Calculated properties

crystal	symmetry	case	functional	remark	result
triiron tetraoxide (Fe3O4)	I41/amd	Mn_{Fe} (4-fold site), substituted fraction x = 1/12	DFT (PBE)	not the ground state	a-axis lattice constant 6.020 Å; c-axis lattice parameter 8.407 Å; mean dopant–neighbour distance over the 4 closest atoms 1.853 Å; relative change in mean atomic volume -1.395 %
Ta2Mo2SSe7	P3m1	As_{Se} (site 4 of 7), with 14.3% arsenic	r2SCAN+D3(BJ)	-	a-axis lattice constant 3.374 Å; c-axis lattice parameter 25.40 Å; mean dopant–neighbour distance over the 3 closest atoms 2.505 Å; relative change in mean atomic volume -0.517 %
lithium nickel vanadate (LiNiVO4)	Cmcm	Hg_{Li}, substituted fraction x = 1/4	DFT (PBE)	-	a-axis lattice constant 5.672 Å; b-axis lattice constant 8.721 Å; c-axis lattice parameter 6.354 Å; mean dopant–neighbour distance over the 4 closest atoms 2.289 Å; relative change in mean atomic volume 5.201 %
Nb4CN2	I-4m2	O_{N} (site 2 of 2), substituted fraction x = 1/10	DFT (PBEsol)	-	a-axis lattice constant 4.381 Å; c-axis lattice parameter 8.682 Å; mean dopant–neighbour distance over the 6 closest atoms 2.232 Å; relative change in mean atomic volume -0.066 %
Ge3Sn	P3m1	-	r2SCAN meta-GGA	-	a-axis lattice constant 4.162 Å; c-axis lattice parameter 6.885 Å; crystal density 5.412 g/cc; mean nearest-neighbour distance 2.515 Å; shortest distance between non-H atoms 2.471 Å
titanium monosilicide (TiSi)	Cmmm	W_{Ti}, substituted fraction x = 1/16	r2SCAN meta-GGA	-	a-axis lattice constant 3.595 Å; b-axis lattice constant 4.217 Å; c-axis lattice parameter 3.797 Å; mean dopant–neighbour distance over the 12 closest atoms 2.735 Å; relative change in mean atomic volume 0.034 %
ZrTi2N3	Immm	-	DFT (PBE)	-	a-axis lattice constant 3.092 Å; b-axis lattice constant 4.391 Å; c-axis lattice parameter 9.288 Å; crystal density 6.031 g/cc; mean nearest-neighbour distance 2.140 Å; shortest interatomic distance 2.112 Å
NaAgCl2	P4/mmm	Se substituting for Cl (next to 4 Ag and 2 Na), 1 in 16	DFT (PBEsol)	-	a-axis lattice constant 3.908 Å; c-axis lattice parameter 5.529 Å; mean dopant–neighbour distance over the 6 closest atoms 2.673 Å; relative change in mean atomic volume 1.633 %
VWMoSi6	Fmm2	-	DFT (PBE)	-	a-axis lattice constant 4.526 Å; b-axis lattice constant 7.853 Å; c-axis lattice parameter 13.56 Å; crystal density 6.878 g/cc; mean nearest-neighbour distance 2.588 Å; shortest interatomic distance 2.577 Å
CrMoCN	P-6m2	Si_{C}, substituted fraction x = 1/8	DFT (PBEsol)	-	a-axis lattice constant 2.798 Å; c-axis lattice parameter 10.94 Å; mean dopant–neighbour distance over the 6 closest atoms 2.262 Å; relative change in mean atomic volume 3.214 %
NbW3S2Se6	P3m1	P substituting for Se (site 1 of 6), 1 in 18	r2SCAN+D3(BJ)	-	a-axis lattice constant 3.303 Å; c-axis lattice parameter 25.46 Å; mean dopant–neighbour distance over the 3 closest atoms 2.402 Å; relative change in mean atomic volume -0.519 %
IrPtGeSi	Pm	-	DFT (PBE)	-	a-axis lattice constant 5.566 Å; b-axis lattice constant 3.632 Å; c-axis lattice parameter 6.169 Å; β (conventional cell) 90.25 degrees
Ga6P5As	Pm	Al_{Ga} (site 3 of 6), substituted fraction x = 1/12	DFT (PBE)	-	a-axis lattice constant 6.793 Å; b-axis lattice constant 3.921 Å; c-axis lattice parameter 9.597 Å; mean dopant–neighbour distance over the 4 closest atoms 2.405 Å; relative change in mean atomic volume 0.032 %
titanium(IV) oxide (TiO2)	P3121	-	DFT (PBE)	-	a-axis lattice constant 5.749 Å; c-axis lattice parameter 6.317 Å
Mg6O4SeS	P-3m1	P_{S}, substituted fraction x = 1/4	DFT (PBEsol)	-	a-axis lattice constant 3.232 Å; c-axis lattice parameter 16.28 Å; mean dopant–neighbour distance over the 6 closest atoms 2.463 Å; relative change in mean atomic volume 0.076 %
GeSi2N4	Pm	-	DFT (PBE)	-	a-axis lattice constant 7.807 Å; b-axis lattice constant 2.987 Å; c-axis lattice parameter 7.818 Å; crystal density 3.879 g/cc; mean nearest-neighbour distance 1.764 Å; β (conventional cell) 119.8 degrees